DFT results

Q: What does LDA give for InAlO3 [C2/m] (remark: doubtful)?
A: The hole mass (harmonic mean over directions) is 9.033 m_e.

Task: estimate the PBE+D3(BJ) result for a free-standing 2D crystal of ordered WS1.5Se0.5 [Cm] (3 monolayers).
Answer: hole mass (harmonic mean over directions) 0.899 m_e

Task: estimate the mBJ result for YSc2Al3N6 [P2/m].
Answer: hole mass (harmonic mean over directions) 0.408 m_e

Task: estimate the rev-vdW-DF2 result for a free-standing 2D crystal of ordered MoS0.25Se1.75 [Cm] (1L).
Answer: hole mass (harmonic mean over directions) 0.658 m_e